{"formula": "monoclinic Ta4Nb2In3C3", "sg": "C2/c, no. 15", "xc": "r2SCAN meta-GGA", "number of electrons in occupied 5d states per Ta atom": 3.9, "occupied Ta 5d band centre relative to E_F [eV]": -3.48, "number of electrons in occupied 4d states per Nb atom": 4.2, "occupied Nb 4d band centre relative to E_F [eV]": -3.26, "number of electrons in occupied 5s states per In atom": 1.1, "occupied In 5s band centre relative to E_F [eV]": -6.31}
{"formula": "triclinic TeSe3O", "sg": "P1, no. 1", "xc": "r2SCAN+rVV10", "elastic constant C24 [GPa]": 1.6, "elastic constant C25 [GPa]": 1.1, "elastic constant C26 [GPa]": 0.4, "elastic constant C34 [GPa]": -0.8, "elastic constant C35 [GPa]": 1.6, "elastic constant C36 [GPa]": -0.7}